First-principles data

Task: estimate the r2SCAN result for SrBa2B18 in P4/mmm.
Answer: density of electronic states at εF 0.010 per eV per atom

Q: What does r2SCAN give for Ba4Cu3In in Pmm2?
A: The N_5d(EF) of Ba in states/(eV·Ba atom) is 1.11, the N_3d(EF) of Cu in states/(eV·Cu atom) is 0.094, the N_5s(EF) of In in states/(eV·In atom) is 0.017 and the N_5p(EF) of In in states/(eV·In atom) is 1.47.